Calculated properties

Compound & Functional & Remark & Dissociation energy (T = 0 K) [eV] \\
\hline
gas-phase dissociation Te(NH2)(NEtMe)⁻ → Te(NEtMe) + NH2⁻ & ωB97M-V//ωB97X-D3(BJ) & not checked against measurements & 1.84 \\